Q: What does r2SCAN give for Mg₆InSn (P4/mmm)?
A: The 5p orbital population per Sn atom (occupied states) is 4.2 and the centre of gravity of the occupied Sn 5p states with respect to the Fermi energy is -2.74 eV.

Task: estimate the r2SCAN result for Cu₆AgAu₅ (Cmmm).
Answer: 3d orbital population per Cu atom (occupied states) 9.8, centre of gravity of the occupied Cu 3d states with respect to the Fermi energy -2.53 eV, 4d orbital population per Ag atom (occupied states) 9.8, centre of gravity of the occupied Ag 4d states with respect to the Fermi energy -5.10 eV, 5d orbital population per Au atom (occupied states) 9.8 and centre of gravity of the occupied Au 5d states with respect to the Fermi energy -4.87 eV

Task: estimate the r2SCAN result for LiAsTeO₆ (P3̄1c).
Answer: 5p orbital population per Te atom (occupied states) 1.3, VBM-referenced center of mass of the occupied Te 5p partial DOS -5.10 eV, 2p orbital population per O atom (occupied states) 4.9 and VBM-referenced center of mass of the occupied O 2p partial DOS -2.28 eV

Task: estimate the r²SCAN+rVV10 result for Cs2HgZn2Br6 (P-1).
Answer: 4p orbital population per Br atom (occupied states) 5.7 and VBM-referenced center of mass of the occupied Br 4p partial DOS -1.68 eV

Q: What does r²SCAN+U give for CoFeF₅ (Immm)?
A: The 3d orbital population per Co atom (occupied states) is 7.1, the VBM-referenced center of mass of the occupied Co 3d partial DOS is -2.32 eV, the 3d orbital population per Fe atom (occupied states) is 5.5, the VBM-referenced center of mass of the occupied Fe 3d partial DOS is -6.15 eV, the 2p orbital population per F atom (occupied states) is 5.7 and the VBM-referenced center of mass of the occupied F 2p partial DOS is -3.61 eV.

Task: estimate the r2SCAN result for LaCoGa (P21/c).
Answer: 5d orbital population per La atom (occupied states) 2.3, centre of gravity of the occupied La 5d states with respect to the Fermi energy -2.21 eV, 4f orbital population per La atom (occupied states) 0.3, centre of gravity of the occupied La 4f states with respect to the Fermi energy -1.28 eV, 3d orbital population per Co atom (occupied states) 7.9 and centre of gravity of the occupied Co 3d states with respect to the Fermi energy -1.56 eV

Task: estimate the r²SCAN+rVV10 result for BaRuSb₂ (Cmcm).
Answer: 5p orbital population per Sb atom (occupied states) 3.7 and centre of gravity of the occupied Sb 5p states with respect to the Fermi energy -2.91 eV

Task: estimate the r²SCAN+rVV10 result for C₂H₁₀ClN₂O₂P (P2₁).
Answer: 2p orbital population per C atom (occupied states) 3.2, VBM-referenced center of mass of the occupied C 2p partial DOS -4.76 eV, 1s orbital population per H atom (occupied states) 0.6, VBM-referenced center of mass of the occupied H 1s partial DOS -6.08 eV, 3p orbital population per P atom (occupied states) 1.6 and VBM-referenced center of mass of the occupied P 3p partial DOS -4.73 eV

Task: estimate the r2SCAN result for InSn5 (Cmmm).
Answer: 5p orbital population per Sn atom (occupied states) 2.3 and centre of gravity of the occupied Sn 5p states with respect to the Fermi energy -3.28 eV

Q: What does r2SCAN give for YHfRh (Pnma)?
A: The 4d orbital population per Y atom (occupied states) is 2.0, the centre of gravity of the occupied Y 4d states with respect to the Fermi energy is -1.95 eV, the 5d orbital population per Hf atom (occupied states) is 2.9, the centre of gravity of the occupied Hf 5d states with respect to the Fermi energy is -2.06 eV, the 4d orbital population per Rh atom (occupied states) is 8.3 and the centre of gravity of the occupied Rh 4d states with respect to the Fermi energy is -2.96 eV.

Q: What does r²SCAN+U give for Cu₃MnV₄O₁₄ (P1)?
A: The 3d orbital population per Cu atom (occupied states) is 9.1, the VBM-referenced center of mass of the occupied Cu 3d partial DOS is -4.28 eV, the 3d orbital population per Mn atom (occupied states) is 5.1, the VBM-referenced center of mass of the occupied Mn 3d partial DOS is -2.64 eV, the 3d orbital population per V atom (occupied states) is 2.9 and the VBM-referenced center of mass of the occupied V 3d partial DOS is -4.54 eV.

Q: What does r2SCAN give for ordered ZrSb₀.₅As₀.₂₅P₀.₂₅ (P3̄m1)?
A: The 4s orbital population per As atom (occupied states) is 1.5, the centre of gravity of the occupied As 4s states with respect to the Fermi energy is -11.98 eV, the 4p orbital population per As atom (occupied states) is 3.7, the centre of gravity of the occupied As 4p states with respect to the Fermi energy is -4.06 eV, the 3p orbital population per P atom (occupied states) is 3.7 and the centre of gravity of the occupied P 3p states with respect to the Fermi energy is -4.07 eV.